Computed values

According to MACE-MPA-0 (machine-learned potential), Mg4IrAuIn2 (P-6m2) has a stiffness matrix element C44 of 26.07 GPa, a polycrystalline Poisson's ratio ν (Hill average) of 0.351, an aggregate compressional wave velocity VP of 3.754 km/s, an aggregate shear-wave velocity VS of 1.797 km/s and a Debye temperature from elastic wave velocities of 219.9 K.
At the PET-OMAD-S (machine-learned potential) level, monoclinic Pb3Zn4SiAs8 (C2) shows a bulk modulus of 55 GPa.